PdAu2InSb2 (space group #115) by PBEsol (remark: without LO-TO splitting) => top optical phonon 160 cm⁻¹
ordered Hg0.2Zn0.8Te (space group #160), -1.5% uniaxial strain along [1-100] by PBEsol (remark: without LO-TO splitting) => top optical phonon 196 cm⁻¹